{"compound": "SnGe", "space_group": "R-3m, no. 166", "system": "(0001)-oriented surface, film thickness: 7.2 Å, termination: H", "method": "r²SCAN", "remark": "doubtful: it includes the strain energy of another functional's geometry", "excess energy per unit surface area vs. the bulk and free H2 molecules [J m⁻²]": 0.422}
{"compound": "α-PtO2", "space_group": "P-3m1, no. 164", "system": "sheet, 1-layer-thick film", "method": "r2SCAN+D3(BJ)", "electron affinity [eV]": 5.30}
{"compound": "B2AsSb", "space_group": "P3m1, no. 156", "system": "(11-20)-oriented surface, thickness t = 3.6 Å", "method": "PBEsol+D3(BJ)", "electron affinity [eV]": 4.21}
{"compound": "Se", "space_group": "P3121", "system": "neutral Se vacancy, 27-atom cell", "method": "PBE+D3(BJ)", "remark": "doubtful: the moment doesn't fit the electron count, so bands are partly filled on this k-mesh", "total magnetic moment per cell [μB]": 0.521, "largest on-site spin moment [μB]": 0.085}
{"compound": "Ga2AlN2As", "space_group": "P3m1, no. 156", "method": "PBE", "electronic density of states near the Fermi level (within about 0.4 eV) [states/eV per atom]": 0.173}
{"compound": "Tl8C4Te2SeS", "space_group": "R3m, no. 160", "method": "PBE+D3", "remark": "doubtful: it includes the strain energy of another functional's geometry", "alloy formation enthalpy from the R3m parent compounds Tl4C2TeSe and Tl4C2TeS [meV per atom]": 0.053}
{"compound": "CrPS4", "system": "sheet", "method": "PBE", "remark": "doubtful: it includes the strain energy of another functional's geometry", "formation energy [eV atom⁻¹]": -0.45}
{"compound": "Ti2GaSi", "space_group": "Pmc21, no. 26", "system": "(010)-oriented surface, thickness t = 15.3 Å", "method": "SevenNet-l3i5 (machine-learned potential)", "surface energy σ [J m⁻²]": 1.89}
{"compound": "MgBi", "system": "(11-20) film, around 9 angstroms thick, outermost magnesium swapped out for zinc", "method": "PBE", "electronic density of states near the Fermi level (within about 0.2 eV) [states/eV per atom]": 0.315}
{"compound": "In4Se3S", "space_group": "C2/m, no. 12", "system": "sheet, 1-layer-thick film", "method": "PET-OMAD-S+D3(BJ) (machine-learned potential)", "energy of cleavage [J m⁻²]": 0.48}
{"compound": "TiSi", "space_group": "Fm-3m", "system": "(110) surface, 3.6 Å film", "method": "PBE", "avg. NN distance r_NN [Å]": 2.463, "height difference between the highest and lowest nuclei in the film [Å]": 2.292, "minimum atomic pair distance r_min [Å]": 2.463}
{"compound": "SnGeO4", "space_group": "P21/c", "system": "(010) surface, 4.9 Å film", "method": "PBEsol", "VBM depth below vacuum [eV]": 7.57}